First-principles data

Calculations on a sheet of CdSc2Se4 (two layers, parallel, Se over Se) with PBE+D3(BJ) yield an ionisation energy of 5.43 eV. With r2SCAN meta-GGA, we obtain for MoTiSiGe [P-6m2] (2 + 2 superlattice) a theoretical density of 6.573 g/cm³, a nearest-neighbor distance averaged over all atoms of 2.582 Å, a lattice parameter along the a axis of 3.021 Å, a unit-cell parameter c of 15.64 Å, a mean interatomic distance between germanium and its 12 nearest neighbouring atoms of 2.842 Å and a mean interatomic distance between silicon and its 12 nearest neighbouring atoms of 2.799 Å. Calculations on a sheet of BiInSeTe2 with PET-OMAD-S+D3(BJ) (machine-learned potential) yield a ΔE_f of -0.16 eV per atom. Calculations on a sheet of GaCBr (two layers, turned 180°, Br over Ga) with PBE+D3(BJ) (remark: doubtful) yield a density of electronic states g(E) within roughly 0.2 eV on either side of the Fermi level of 0.136 states/eV per atom. With SCAN, we obtain for a freestanding sheet of Ti2Te2P a density of electronic states g(E) within roughly 0.2 eV on either side of the Fermi level of 0.409 states/eV per atom. Calculations on a freestanding sheet of ScSbSeTe2 (two layers, parallel, Te over Se) with PBE+D3(BJ) yield an adhesion energy between the two layers of 0.447 J/m². With DFT (PBE), we obtain for TiPdPtNiSi4 [Pm] (2 + 2 superlattice) a mean interatomic distance between platinum and its 10 nearest neighbouring atoms of 2.687 Å and a mean interatomic distance between palladium and its 10 nearest neighbouring atoms of 2.695 Å. Calculations on Ta2Ti2CN [Cmmm] (1 + 1 superlattice) with WC yield a density of electronic states g(E) within roughly 0.4 eV on either side of the Fermi level of 0.490 states/eV per atom. With DFT (PBEsol), we obtain for Na2MgGeO4 [C2/m] a ΔE_f of -2.03 eV per atom. Calculations on a freestanding sheet of WS2 (two layers, turned 180°, S over W) with DFT-LDA yield an adhesion energy between the two layers of 0.204 J/m². Calculations on a freestanding sheet of PbSrPI with r2SCAN+rVV10 (remark: doubtful) yield an ionisation energy of 6.39 eV. Calculations on ordered Al0.5Ga0.5N [P3m1] (2 + 2 superlattice) with DFT (PBEsol) yield a V/N of 10.9 Å³/atom.